strontium aluminate (Pnma, #62) was studied in GGA-PBEsol, where its conduction-band effective mass equals 0.66 mₑ. Cu2Ga2S3Se (C2, #5) was studied in MS-B86bl, where its conduction-band effective mass equals 0.13 mₑ.